Formula & Space group & Case & experiment & Method & Remark & Result \\
\hline
dimagnesium silicide & Fm-3m & - & - & r²SCAN & no self-trapped carrier was found & hole self-trapping energy 0.00 eV \\
TaCuO3 & C2/m & - & - & PBEsol & - & modulus of rigidity (G) 28 GPa; Young's modulus (Y) 71 GPa \\
Hg24Zn7RuSe32 & Fmm2 & - & - & r2SCAN+rVV10 & - & largest atom-resolved magnetic moment 0.92 Bohr magnetons; spontaneous magnetization 0.00 T; unsigned degree of spin polarisation at E_F 0.00 %; magnetic energy difference ΔE = E_other − E_FM (lowest-energy other order) -11 meV per magnetic atom \\
SrSeO3 & P21/m & (001) surface & - & band alignment (HSE06, as a correction to r2SCAN+rVV10) & about 0.4 eV more on a face of like energy & minimum band offset relative to CdTe (HSE06) 0.69 eV; HSE06 hole injection barrier from CdTe at the lowest-energy surface 0.69 eV \\
LaBa3O4 & R-3m & - & - & r²SCAN & - & V/N 20 Å³/atom \\
chalcopyrite lithium indium ditelluride & - & - & - & an optimally tuned hybrid (PBE-based) & - & optimally tuned short-range exact-exchange fraction 35.5 %; WF spread Ω for the orbital used to tune the hybrid 2.87 Å² \\
ordered CuIn0.5Al0.5Se2 & I-4 & - & - & r²SCAN & - & V/N 23 Å³/atom \\
thallium trifluoride & Pnma & - & formation enthalpy = -1.484 eV/atom (298 K) & r²SCAN & - & heat of formation -2.0 eV/atom \\